Calculated properties

thortveitite-type scandium pyrogermanate [C2/m, No. 12], P incorporated on the Ge sublattice, 1 in 6
functional: PBE0
theoretical largest gap near E_F: 4.426 eV
theoretical highest occupied to lowest unoccupied eigenvalue gap: 1.811 eV
total spin magnetic moment of the cell: 1 Bohr magnetons
largest atomic spin magnetic moment: 0.206 Bohr magnetons

AgAlSiTe4 [I-4, No. 82], neutral interstitial Te, 35-atom cell, from the pure elements
functional: HSE06 hybrid DFT
remark: doubtful: it includes the strain energy of another functional's geometry
formation energy E_f: 2.0 eV

Pu-Al compound PuAl3 [Pm-3m, No. 221], neutral Al vacancy, 32-atom cell, Pu-rich
functional: GGA-PBEsol
remark: not the ground state
formation energy E_f: 1.5 eV

indium aluminum arsenide In2Al3As5 [Cm, No. 8], (010) face, 4.1 Å film
functional: GGA-PBEsol
surface energy σ: 0.6 J/m²